Computed values

Task: estimate the transition-state theory on ωB97M-V//r2SCAN+rVV10 result for the reaction SiH3* + H* → SiH2* + H2(g) (elimination from an adsorbed fragment; the group's H leaves with the other site's H) at an atom of a step's edge and a top atom bonded to it (C-SiH3 and Si-H) on otherwise H-covered 4H-SiC(0001) with bilayer steps (2.62 nm² cell) (remark: not checked against measurements).
Answer: log10 of the rate constant in s⁻¹ from the start of the path at 1100 °C 1.1, log10 of the rate constant in s⁻¹ from the start of the path at 1350 °C 3.0 and log10 of the rate constant in s⁻¹ from the start of the path at 1600 °C 4.5

Task: estimate the r2SCAN with a full core hole result for an O atom (neighbours Ga at 1.77 Å (which has 3 O), Zn at 1.98 Å (4 O), Zn at 2.04 Å (4 O); 3.35 Å from the defect) at an O vacancy (charge +2; the missing O was bonded to 1 Ga and 2 Zn; nearest metals Zn at 1.7 Å, Ga at 2.6 Å, Zn at 3.1 Å, Zn at 3.2 Å and Ga at 3.3 Å) in amorphous oxide of Ga and Zn in the atomic ratio 1:2 (spectral broadening 1 eV, measured ZnO peak used as the energy calibration standard) (remark: such values missed their lab check; a learned potential made the glass).
Answer: O K-edge absorption onset at a cross section of 0.25 Mb 530.85 eV, center of mass of the O K-edge XAS spectrum between 528 and 548 eV 538.14 eV, 1st peak energy in O K-XANES (of 5 peaks) 531.4 eV, O K-edge XAS peak position (peak 2 of 5) 533.3 eV, hν at O K-edge XAS peak 3 of 5 535.9 eV and energy position of peak 4 of 5 in the O K-edge X-ray absorption near-edge structure 542.6 eV